Calculated properties

Crystal & Space group & System & Functional & Formation energy [eV] \\
\hline
CaBi2RuO6 & R3 & neutral F interstitial, 30-atom cell, from the pure elements & PBEsol & -2.0 \\